Simulation summary

| crystal | functional | remark | result |
|---|---|---|---|
| non-crystalline Ta2O5-Al2O3-SiO2-TiO2 (molar ratio 49.2:17.5:23.3:10) | r²SCAN | a learned potential made the glass | static dielectric constant 15.2 |
| non-crystalline Ge50Se36Si14 | r2SCAN with HSE06's shift | a learned potential made the glass | refractive index at 1550 nm 3.869 |
| non-crystalline Ta2O5-Al2O3-SiO2 (molar ratio 49.1:26.3:24.6) | r2SCAN+rVV10 | a learned potential made the glass | density 5.870 g/cm³; Young's modulus 86.7 GPa; mean coordination of the cations 4.99; mean bond length 1.869 Å; formation energy -3.05 eV/atom |
| non-crystalline SiO2-P2O5-ZnO-La2O3 (molar ratio 73.3:12.2:10.5:4.1) | r2SCAN+rVV10 | a learned potential made the glass | density 2.786 g/cm³; Young's modulus 58.3 GPa; mean coordination of the cations 4.17; mean bond length 1.729 Å; formation energy -2.79 eV/atom |
| non-crystalline SiO0.82N0.79 | r²SCAN | a learned potential made the glass | static dielectric constant 6.10 |
| non-crystalline Hf0.57Al0.26Zr0.17O1.16N0.47 | r2SCAN+rVV10 | a learned potential made the glass | density 7.779 g/cm³; Young's modulus 169 GPa; mean coordination of the cations 5.69; mean bond length 2.076 Å; formation energy -2.97 eV/atom |
| amorphous La78Hf11Mg11 oxide | r²SCAN | a learned potential made the glass | static dielectric constant 25.1 |
| non-crystalline HfO2-ZrO2-MgO (molar ratio 48:28:24) | r2SCAN+rVV10 | a learned potential made the glass | density 7.201 g/cm³; Young's modulus 145 GPa; mean coordination of the cations 6.07; mean bond length 2.103 Å; formation energy -3.57 eV/atom |
| non-crystalline In2O3-Al2O3-WO3 (molar ratio 69.4:15.7:14.8) | r2SCAN+rVV10 | a learned potential made the glass | density 6.387 g/cm³; Young's modulus 99.1 GPa; mean coordination of the cations 5.47; mean bond length 2.085 Å; formation energy -2.07 eV/atom |
| non-crystalline Se40As33Ge27 | a learned potential | - | density 4.477 g/cm³; number density 35.51 atoms/nm³; mean coordination 2.89 |
| non-crystalline Sb39Se38As23 | r2SCAN+rVV10 | a learned potential made the glass | density 5.335 g/cm³; Young's modulus 23.3 GPa; mean coordination 2.74; mean bond length 2.649 Å; formation energy -0.0563 eV/atom |
| non-crystalline MgO-SnO2-ZnO-Al2O3 (molar ratio 30.5:28.2:28.2:13) | r²SCAN | a learned potential made the glass | static dielectric constant 11.7 |
| non-crystalline Se51Sb43S6 | r²SCAN | a learned potential made the glass | static dielectric constant 26.5 |
| amorphous Si55Al17Zr16Na12 oxide | r2SCAN+rVV10 | a learned potential made the glass | density 2.850 g/cm³; Young's modulus 70.7 GPa; mean coordination of the cations 4.52; mean bond length 1.868 Å; formation energy -3.06 eV/atom |
| non-crystalline Ta2O5-doped HfO2 (7.5 mol% Ta2O5) | r²SCAN | a learned potential made the glass | static dielectric constant 19.6 |
| non-crystalline Se29Sb28Te27Ge16 | r²SCAN | a learned potential made the glass | static dielectric constant 33.3 |